## CsLiMo3O10 (Pnma)
r2SCAN shifted to the HSE06 gap results
RI (long-wavelength limit): 2.02
high-frequency dielectric constant: 4.07
refractive index n (λ = 589 nm): 2.08
optical birefringence (λ → ∞): 0.023
refractive-index anisotropy at 589 nm: 0.013
Abbe coefficient: 23

## C6H8AgN3O2 (P21)
r2SCAN+rVV10 shifted to the HSE06 gap results
RI (long-wavelength limit): 1.75
high-frequency dielectric constant: 3.06
refractive index n (λ = 589 nm): 1.78
optical birefringence (λ → ∞): 0.188
refractive-index anisotropy at 589 nm: 0.203
Abbe coefficient: 38